Calculated properties

amorphous HfO2 layer between (001)-oriented TiN electrodes with an additional 5.2 oxygen atoms per square nanometre, N atom (bonded to 6 Ti at 2.10 to 2.12 Å; 4.3 Å into the electrode from the electrode's outer plane) in a stack; r²SCAN (remark: one small model of the interface; the stack has a lower, rebuilt form); nitrogen net charge from Bader partitioning of the ground-state density -1.85 e
β-Si3N4(0001) with 6.0 Si-H and 6.0 NH per nm², surface N atom (bonded to H and 2 Si; 0.2 Å below the surface's top heavy atom; one of 9 alike); r2SCAN on r2SCAN+rVV10 geometries; atoms-in-molecules (AIM) charge on N in the ground state -1.97 e; q_Bader(N) with the core hole (hole charge included) -1.55 e
bare (100) face of TiN, N atom (bonded to 2 C and Ta, and to Ti of the surface; one of 3 alike) of intact adsorbed Ta(NMe2)5, surface coverage 0.86 nm⁻²; r2SCAN on r2SCAN+rVV10 geometries; atoms-in-molecules (AIM) charge on N in the ground state -1.27 e; q_Bader(N) with the core hole (hole charge included) -1.21 e; gain in QTAIM electron population of the adsorbate due to the core hole (exaggerates the charge transfer) 0.67; range of initial-state N 1s core-level shifts among like atoms (max − min) 0.10 eV
hexagonal Ru (elemental ruthenium) (#194), N_i at the I2 fault lying in the (0001) plane; r²SCAN; Q_Bader(N), lowest-energy fault site -1.12 e; nearest-neighbour distance of N at the lowest-energy site in the fault 2.026 Å; Bader charge on N in the bulk-like region far from the fault -1.13 e; nearest-neighbor distance of N far from the fault 2.007 Å; defect relaxation volume away from the fault, in the bulk-like region 8.1 Å³
wurtzite GaN (P63mc), B on Ga's site next to a vacancy of Ga, charge -3; r²SCAN; atoms-in-molecules (AIM) charge of one nitrogen atom 3.5 Å from the defect's center -1.59 e; Ga Bader charge (mean of 3 atoms, 4.1 Å from defect centre) 1.59 e; Ga Bader charge (mean of 2 atoms, 4.2 Å from defect centre) 1.60 e
wurtzite aluminium nitride, Ti_Al-H_i, charge 0, atom: N with 3 Al at 1.87 to 1.92 Å and 1 Ti at 1.94 Å, 1.9 Å from the defect; r²SCAN; QTAIM atomic charge of N in the ground state -2.13 e; shift in the QTAIM atomic charge of N from its value in the defect-free crystal 0.27 e
α-cristobalite SiO2(101) with 4.9 single silanols per nm², N atom (in C4H12NSi; bonded to 2 C and Si; accepting an H bond from O) of the adsorbed product of the step O-H* + SiMe2(NMe2)2 → O-SiMe2(NMe2)* + HNMe2, coverage 0.61 per nm²; r2SCAN on r2SCAN+rVV10 geometries (remark: the product may have lower forms); atoms-in-molecules (AIM) charge on N in the ground state -1.51 e; q_Bader(N) with the core hole (hole charge included) -1.31 e; gain in QTAIM electron population of the adsorbate due to the core hole (exaggerates the charge transfer) 0.13
OH/4H-SiC(0001) (1 OH on every top-layer Si), N atom (in C8H26N4Zr; bonded to H, 2 C and Zr; donating an H bond to O; one of 2 alike) of reacted Zr(NMe2)4 (turned into C8H26N4Zr (with H2 from the slab, on O)), surface coverage 1.02 nm⁻²; r2SCAN on r2SCAN+rVV10 geometries (remark: an idealized termination; other products may be lower); atoms-in-molecules (AIM) charge on N in the ground state -1.24 e; q_Bader(N) with the core hole (hole charge included) -1.23 e; gain in QTAIM electron population of the adsorbate due to the core hole (exaggerates the charge transfer) 0.13; range of initial-state N 1s core-level shifts among like atoms (max − min) 0.24 eV
Cu(111) (clean surface), N atom (bonded to N and 2 C, and to Cu of the surface) of intact adsorbed Me2NNH2, surface coverage 1.14 nm⁻²; r2SCAN on r2SCAN+rVV10 geometries; atoms-in-molecules (AIM) charge on N in the ground state -0.78 e
anatase TiO2(001) hydroxylated to 4.7 terminal OH groups/nm², N atom (in C8H25HfN4; bonded to H, 2 C and Hf) of reacted Hf(NMe2)4 (turned into C8H25HfN4 (with H from the slab, on O and Ti)), surface coverage 0.78 nm⁻²; r2SCAN on r2SCAN+rVV10 geometries (remark: the real surface's full reconstruction is left out; other products may be lower); atoms-in-molecules (AIM) charge on N in the ground state -1.19 e; q_Bader(N) with the core hole (hole charge included) -1.20 e; gain in QTAIM electron population of the adsorbate due to the core hole (exaggerates the charge transfer) 0.12
monoclinic HfO2 (P21/c), N on O's site next to Si on Hf's site, charge +3, on the O site with 3 Hf at 2.04 to 2.14 Å, atom: N with 2 O at 1.42 to 1.46 Å, 1 Si at 1.82 Å and 1 Hf at 2.55 Å, part of the defect; r²SCAN; QTAIM atomic charge of N in the ground state -0.38 e
clean Si-Co-Si trilayer-terminated CoSi2(111), N atom (in C6H18N3Sn; bonded to 2 C and Sn) of reacted Sn(NMe2)4 (split into C6H18N3Sn (on Co and Si) and C2H6N (on Si)), surface coverage 0.91 nm⁻²; r2SCAN on r2SCAN+rVV10 geometries (remark: other products may be lower); atoms-in-molecules (AIM) charge on N in the ground state -1.28 e
uncovered, distorted (100) face of TaN in its cubic phase, surface N atom (bonded to 4 Ta, and to B of the adsorbate; 0.2 Å above the adsorbate-free surface's top heavy atom) beside reacted B2H6 (rearranged), surface coverage 0.65 nm⁻²; r2SCAN on r2SCAN+rVV10 geometries (remark: the thin slab distorts; the surface is metastable, as it has a lower form; other products may be lower); atoms-in-molecules (AIM) charge on N in the ground state -1.84 e; q_Bader(N) with the core hole (hole charge included) -1.53 e
bare wurtzite ZnO(10-10), N atom (in C2H6N; bonded to 2 C, and to 2 Zn of the surface) of the adsorbed product of the step SiMe3(NMe2) → SiMe3* + NMe2*, coverage 0.75 per nm²; r2SCAN on r2SCAN+rVV10 geometries (remark: the product may have lower forms); atoms-in-molecules (AIM) charge on N in the ground state -1.20 e; q_Bader(N) with the core hole (hole charge included) -1.18 e; gain in QTAIM electron population of the adsorbate due to the core hole (exaggerates the charge transfer) 0.38
bare (0001) surface of α-Al2O3, N atom (in C6H16NSi; bonded to 2 C and Si, and to Al of the surface) of reacted SiH3(NiPr2) (split into C6H16NSi (on Al and O) and H (on Al)), surface coverage 0.73 nm⁻²; r2SCAN on r2SCAN+rVV10 geometries (remark: other products may be lower); atoms-in-molecules (AIM) charge on N in the ground state -1.57 e; q_Bader(N) with the core hole (hole charge included) -1.36 e; gain in QTAIM electron population of the adsorbate due to the core hole (exaggerates the charge transfer) 0.16
bare (110) face of NiAl, N atom (bonded to N, and to Al and 2 Ni of the surface) of intact adsorbed N2O, surface coverage 1.08 nm⁻²; r2SCAN on r2SCAN+rVV10 geometries (remark: at best metastable, as a reacted form is lower); atoms-in-molecules (AIM) charge on N in the ground state -0.93 e; q_Bader(N) with the core hole (hole charge included) -0.99 e; gain in QTAIM electron population of the adsorbate due to the core hole (exaggerates the charge transfer) 0.78
Mo(110)-(2×1) with 0.5 ML of O in threefold hollow sites, N atom (bonded to 2 C, and to 2 Mo of the surface) of intact adsorbed pyridine, surface coverage 0.89 nm⁻²; r2SCAN on r2SCAN+rVV10 geometries; atoms-in-molecules (AIM) charge on N in the ground state -1.35 e; q_Bader(N) with the core hole (hole charge included) -1.26 e; gain in QTAIM electron population of the adsorbate due to the core hole (exaggerates the charge transfer) 0.89
W(110) (clean surface), N atom (bonded to H, N and C, and to W of the surface) of intact adsorbed 1,2,4-triazole, surface coverage 0.88 nm⁻²; r2SCAN on r2SCAN+rVV10 geometries; atoms-in-molecules (AIM) charge on N in the ground state -0.85 e; q_Bader(N) with the core hole (hole charge included) -0.95 e; gain in QTAIM electron population of the adsorbate due to the core hole (exaggerates the charge transfer) 0.70